DFT results

formula  space group  method  mean combined spin moment of each Mn atom and the polarization it induces [μ_B]  mean combined spin moment of each Cr atom and the polarization it induces [μ_B]
CrMnLiF6  P-31c  r²SCAN+U  5  3